Calculated properties

- Y3Al5O12 garnet, Ca-on-Al substitution, at the 16a Wyckoff position with 6 O nearest neighbours, average distance 1.92 Å: DD-RSH-CAM distance from the Ca atom to its nearest neighbour, O (charge +1) 2.18 Å, displacement of the Ca atom from the lattice site (charge +1) 0.09 Å, distance from the Ca atom to its nearest neighbour, O (charge -1) 2.21 Å, displacement of the Ca atom from the lattice site (charge -1) 0.00 Å